Computed values

With HSE06 ΔSCF on r2SCAN geometries, we obtain for a Ga atom (neighbours O at 1.84, 1.84, 1.86 and 1.87 Å; nearest metal Zn at 3.17 Å) in non-crystalline InGaZnO<sub>4</sub> formed by cooling at 3 kelvin per picosecond (defect-free, melt-quenched sample 3) (remark: not checked against measurements; a learned potential made the glass) a core-level Ga 2p binding-energy shift (relative to its element's mean in the defect-free film) of -0.28 eV.